Formula; Space group; Method; Result
SiAsSe; #52; r2SCAN+rVV10; "monolayer thickness excluding van der Waals radii 3.28 Å; bulk layer spacing d 6.02 Å; minimum interatomic separation between neighbouring layers 3.72 Å"
TaNb3S8; R-3m; r2SCAN+rVV10; "monolayer thickness excluding van der Waals radii 3.06 Å; relaxation strain of the exfoliated layer 0.2 %; bulk layer spacing d 6.09 Å; minimum interatomic separation between neighbouring layers 3.60 Å"
AgAlP₂S₆; #5; r2SCAN+rVV10; "monolayer thickness excluding van der Waals radii 3.24 Å; relaxation strain of the exfoliated layer 0.0 %; bulk layer spacing d 6.47 Å; minimum interatomic separation between neighbouring layers 3.69 Å"
La₂GeBr₂; #164; r2SCAN+rVV10; "monolayer thickness excluding van der Waals radii 6.96 Å; relaxation strain of the exfoliated layer -0.3 %; bulk layer spacing d 9.85 Å; minimum interatomic separation between neighbouring layers 3.89 Å"
AlS; #12; r2SCAN+rVV10; "monolayer thickness excluding van der Waals radii 2.92 Å; bulk layer spacing d 5.11 Å; minimum interatomic separation between neighbouring layers 3.58 Å"
MgSe₂O₆F₂; #147; r2SCAN+rVV10; "monolayer thickness excluding van der Waals radii 6.53 Å; relaxation strain of the exfoliated layer -0.3 %; bulk layer spacing d 6.78 Å; minimum interatomic separation between neighbouring layers 2.99 Å"
Ni(OH)₂; #164; r2SCAN+U+rVV10; "monolayer thickness excluding van der Waals radii 3.95 Å; relaxation strain of the exfoliated layer -0.5 %; bulk layer spacing d 4.47 Å; minimum interatomic separation between neighbouring layers 1.88 Å"
Nb₂O₅; #11; r2SCAN+rVV10; "monolayer thickness excluding van der Waals radii 7.60 Å; bulk layer spacing d 6.84 Å; minimum interatomic separation between neighbouring layers 2.82 Å"
Ca₂FeCoB₂; #115; r2SCAN+rVV10; "monolayer thickness excluding van der Waals radii 4.47 Å; relaxation strain of the exfoliated layer 0.3 %; bulk layer spacing d 8.03 Å; minimum interatomic separation between neighbouring layers 4.24 Å"
C₆H₄Cl₂N₂NiO; #13; r2SCAN+rVV10; "monolayer thickness excluding van der Waals radii 11.00 Å; bulk layer spacing d 8.86 Å; minimum interatomic separation between neighbouring layers 2.34 Å"
Ca[B(OH)₄]₂; #2; r2SCAN+rVV10; "monolayer thickness excluding van der Waals radii 5.71 Å; bulk layer spacing d 6.07 Å; minimum interatomic separation between neighbouring layers 1.71 Å"
MgGeSe3; P21/m; r2SCAN+rVV10; "monolayer thickness excluding van der Waals radii 8.10 Å; relaxation strain of the exfoliated layer -0.2 %; bulk layer spacing d 10.78 Å; minimum interatomic separation between neighbouring layers 3.57 Å"
In₃TeCl₇; #8; r2SCAN+rVV10; "monolayer thickness excluding van der Waals radii 3.36 Å; relaxation strain of the exfoliated layer 0.0 %; bulk layer spacing d 6.15 Å; minimum interatomic separation between neighbouring layers 3.59 Å"
CrTaTe₄; #12; r2SCAN+rVV10; "monolayer thickness excluding van der Waals radii 3.45 Å; bulk layer spacing d 6.75 Å; minimum interatomic separation between neighbouring layers 3.95 Å"
Ba₂Ni₂Rh; #166; r2SCAN+rVV10; "monolayer thickness excluding van der Waals radii 4.81 Å; relaxation strain of the exfoliated layer 0.4 %; bulk layer spacing d 9.05 Å; minimum interatomic separation between neighbouring layers 4.16 Å"
FeSb₂F₁₂; #2; r2SCAN+U+rVV10; "monolayer thickness excluding van der Waals radii 7.34 Å; bulk layer spacing d 8.12 Å; minimum interatomic separation between neighbouring layers 2.81 Å"
InGaSe₃; #36; r2SCAN+rVV10; "monolayer thickness excluding van der Waals radii 7.53 Å; bulk layer spacing d 10.11 Å; minimum interatomic separation between neighbouring layers 3.85 Å"
Ta₂PtSe₆; #12; r2SCAN+rVV10; "monolayer thickness excluding van der Waals radii 3.87 Å; bulk layer spacing d 6.22 Å; minimum interatomic separation between neighbouring layers 3.54 Å"
Ti₂MoTe₆; #12; r2SCAN+rVV10; "monolayer thickness excluding van der Waals radii 3.56 Å; relaxation strain of the exfoliated layer 0.0 %; bulk layer spacing d 6.99 Å; minimum interatomic separation between neighbouring layers 4.04 Å"
OsOCl₂; #71; r2SCAN+rVV10; "monolayer thickness excluding van der Waals radii 3.19 Å; bulk layer spacing d 5.50 Å; minimum interatomic separation between neighbouring layers 3.48 Å"
Mn₂TaS₆; #12; r2SCAN+rVV10; "monolayer thickness excluding van der Waals radii 3.21 Å; relaxation strain of the exfoliated layer 0.0 %; bulk layer spacing d 5.87 Å; minimum interatomic separation between neighbouring layers 3.48 Å"
LiPb₂BiO₄; #59; r2SCAN+rVV10; "monolayer thickness excluding van der Waals radii 2.33 Å; bulk layer spacing d 4.85 Å; minimum interatomic separation between neighbouring layers 3.04 Å"
Ag3MgCl8; C2/m; r2SCAN+rVV10; "monolayer thickness excluding van der Waals radii 2.99 Å; bulk layer spacing d 5.70 Å; minimum interatomic separation between neighbouring layers 3.46 Å"
AuAt; C2/m; r2SCAN+rVV10; "monolayer thickness excluding van der Waals radii 3.99 Å; bulk layer spacing d 6.78 Å; minimum interatomic separation between neighbouring layers 3.96 Å"
PbHfI₆; #12; r2SCAN+rVV10; "monolayer thickness excluding van der Waals radii 4.12 Å; bulk layer spacing d 6.24 Å; minimum interatomic separation between neighbouring layers 4.19 Å"
AuGaTe2; Ibam; r2SCAN+rVV10; "monolayer thickness excluding van der Waals radii 3.03 Å; bulk layer spacing d 4.80 Å; minimum interatomic separation between neighbouring layers 3.63 Å"
BaScAs; #129; r2SCAN+rVV10; "monolayer thickness excluding van der Waals radii 6.29 Å; relaxation strain of the exfoliated layer -0.5 %; bulk layer spacing d 10.51 Å; minimum interatomic separation between neighbouring layers 5.07 Å"
Cr3O8; P-1; r2SCAN+U+rVV10; "monolayer thickness excluding van der Waals radii 2.22 Å; bulk layer spacing d 4.55 Å; minimum interatomic separation between neighbouring layers 2.76 Å"
In₂Te₂S; #12; r2SCAN+rVV10; "monolayer thickness excluding van der Waals radii 4.79 Å; bulk layer spacing d 6.77 Å; minimum interatomic separation between neighbouring layers 3.16 Å"
LiBiOS; #29; r2SCAN+rVV10; "monolayer thickness excluding van der Waals radii 5.63 Å; bulk layer spacing d 9.32 Å; minimum interatomic separation between neighbouring layers 3.48 Å"
CsLiO; #64; r2SCAN+rVV10; "monolayer thickness excluding van der Waals radii 3.63 Å; bulk layer spacing d 5.54 Å; minimum interatomic separation between neighbouring layers 3.80 Å"
Sn3SbSe6; P21/m; r2SCAN+rVV10; "monolayer thickness excluding van der Waals radii 10.24 Å; bulk layer spacing d 8.75 Å; minimum interatomic separation between neighbouring layers 3.40 Å"